Calculated properties

ScAg5Zn6 (space group Immm) by r2SCAN => R at λ = 450 nm 66 %, R at λ = 550 nm 73 %, R at λ = 633 nm 75 %, R at λ = 650 nm 76 %
ordered Ba₀.₇₅Sr₀.₂₅Al₂ (space group R3m) by r2SCAN => R at λ = 450 nm 58 %, R at λ = 550 nm 58 %, R at λ = 633 nm 63 %, R at λ = 650 nm 65 %
CLa₄O₃ (space group Cmmm) by r2SCAN => R at λ = 450 nm 15 %, R at λ = 550 nm 25 %, R at λ = 633 nm 28 %, R at λ = 650 nm 28 %
IrMgSn₃ (space group C2/m) by r2SCAN => R at λ = 450 nm 56 %, R at λ = 550 nm 56 %, R at λ = 633 nm 54 %, R at λ = 650 nm 54 %
YPt2Cu2 (space group I4/mmm) by r2SCAN => R at λ = 450 nm 50 %, R at λ = 550 nm 51 %, R at λ = 633 nm 56 %, R at λ = 650 nm 57 %
CaSe₃Y₂ (space group P-3m1) by r2SCAN => R at λ = 450 nm 9 %, R at λ = 550 nm 34 %, R at λ = 633 nm 61 %, R at λ = 650 nm 64 %
AuGe₂La₂Pd (space group P-6m2) by r2SCAN => R at λ = 450 nm 38 %, R at λ = 550 nm 31 %, R at λ = 633 nm 50 %, R at λ = 650 nm 54 %
Ce₂In₈Ir (space group P4/mmm) by r2SCAN => R at λ = 450 nm 55 %, R at λ = 550 nm 59 %, R at λ = 633 nm 60 %, R at λ = 650 nm 60 %
As₂Sn (space group Pa-3) by r²SCAN+rVV10 => R at λ = 450 nm 53 %, R at λ = 550 nm 52 %, R at λ = 633 nm 52 %, R at λ = 650 nm 53 %
Cu₂GaMg₃ (space group Fd-3m) by r2SCAN => R at λ = 450 nm 70 %, R at λ = 550 nm 78 %, R at λ = 633 nm 78 %, R at λ = 650 nm 78 %
CrB-type AlHf by r2SCAN => R at λ = 450 nm 46 %, R at λ = 550 nm 48 %, R at λ = 633 nm 49 %, R at λ = 650 nm 50 %
BrLa₃N₂ (space group P6₃/mmc) by r2SCAN => R at λ = 450 nm 17 %, R at λ = 550 nm 8 %, R at λ = 633 nm 30 %, R at λ = 650 nm 36 %
TaNb6Mo2 (space group C2/m) by r2SCAN => R at λ = 450 nm 58 %, R at λ = 550 nm 57 %, R at λ = 633 nm 58 %, R at λ = 650 nm 59 %
Ag₂IrLa₅ (space group Pbam) by r2SCAN => R at λ = 450 nm 38 %, R at λ = 550 nm 57 %, R at λ = 633 nm 63 %, R at λ = 650 nm 64 %
IrNi₂Te₆ (space group C2/m) by r²SCAN+rVV10 => R at λ = 450 nm 51 %, R at λ = 550 nm 58 %, R at λ = 633 nm 60 %, R at λ = 650 nm 60 %
AgMg₂Ni (space group P4/mmm) by r2SCAN => R at λ = 450 nm 69 %, R at λ = 550 nm 56 %, R at λ = 633 nm 59 %, R at λ = 650 nm 61 %
Al₄Ga₃La₂Zn (space group P-4m2) by r2SCAN => R at λ = 450 nm 59 %, R at λ = 550 nm 59 %, R at λ = 633 nm 60 %, R at λ = 650 nm 61 %
Ga₉Ni₁₃ (space group C2/m) by r2SCAN => R at λ = 450 nm 38 %, R at λ = 550 nm 52 %, R at λ = 633 nm 61 %, R at λ = 650 nm 62 %
Mg3WRh4 (space group I4/mmm) by r2SCAN => R at λ = 450 nm 50 %, R at λ = 550 nm 54 %, R at λ = 633 nm 54 %, R at λ = 650 nm 54 %
Y2TaC2 (space group C2/c) by r2SCAN => R at λ = 450 nm 34 %, R at λ = 550 nm 33 %, R at λ = 633 nm 36 %, R at λ = 650 nm 38 %
Pd3ZnB (space group Cmmm) by r2SCAN => R at λ = 450 nm 50 %, R at λ = 550 nm 56 %, R at λ = 633 nm 54 %, R at λ = 650 nm 54 %
S₂SeZr₂ (space group C2/c) by r2SCAN => R at λ = 450 nm 23 %, R at λ = 550 nm 25 %, R at λ = 633 nm 31 %, R at λ = 650 nm 33 %
NbPd9Bi2 (space group P4/mmm) by r2SCAN => R at λ = 450 nm 57 %, R at λ = 550 nm 63 %, R at λ = 633 nm 64 %, R at λ = 650 nm 64 %
AgMg₆Rh₂ (space group P-3m1) by r2SCAN => R at λ = 450 nm 52 %, R at λ = 550 nm 49 %, R at λ = 633 nm 54 %, R at λ = 650 nm 55 %